At the harmonic transition-state theory on optB88-vdW//rev-vdW-DF2 level, the reaction TaCl* + H* → Ta* + HCl* on N-terminated ε-TaN(10-11) (remark: the same calculation in rev-vdW-DF2 missed its lab check on barriers; freeing the products takes more than this barrier; only an estimate, as no saddle converged; a reactant or product has no intact minimum) shows a log10 of the forward rate constant in s⁻¹ at 200 °C, per site at unit coverages of -24.4, a log10 of the forward rate constant in s⁻¹ at 300 °C, per site at unit coverages of -17.6 and a log10 of the forward rate constant in s⁻¹ at 400 °C, per site at unit coverages of -12.8.

According to harmonic transition-state theory on RPBE//rev-vdW-DF2, PF* → F* + P* on Al-terminated RuAl(100) (remark: no saddle, as the path falls straight to the products) has a decadic logarithm of the forward rate coefficient in s⁻¹ at 200 °C of 7.8, a decadic logarithm of the forward rate coefficient in s⁻¹ at 300 °C of 8.5, a decadic logarithm of the forward rate coefficient in s⁻¹ at 400 °C of 9.1 and a log10 of the reverse rate coefficient in s⁻¹ per surface site at 300 °C, for unit coverages of the reacting species of -9.8.

According to harmonic transition-state theory on RPBE//rev-vdW-DF2, the reaction IrO(acac)* → Ir(acac)* + O* on Ir(111) (acac: acetylacetonate) has a decadic logarithm of the forward rate coefficient in s⁻¹ at 200 °C of 8.2, a decadic logarithm of the forward rate coefficient in s⁻¹ at 300 °C of 8.8, a decadic logarithm of the forward rate coefficient in s⁻¹ at 400 °C of 9.4 and a log10 of the reverse rate coefficient in s⁻¹ per surface site at 300 °C, for unit coverages of the reacting species of 13.1.

At the harmonic transition-state theory on RPBE//rev-vdW-DF2 level, the reaction SiH3Cl* → SiH2Cl* + H* on W(110) (remark: it probably has a faster way to split) shows a decadic logarithm of the forward rate coefficient in s⁻¹ at 200 °C of 12.8, a decadic logarithm of the forward rate coefficient in s⁻¹ at 300 °C of 12.9, a decadic logarithm of the forward rate coefficient in s⁻¹ at 400 °C of 12.9, a log10 of the reverse rate coefficient in s⁻¹ per surface site at 300 °C, for unit coverages of the reacting species of 9.3 and a reactive sticking coefficient at 300 °C (log10) of 0.0.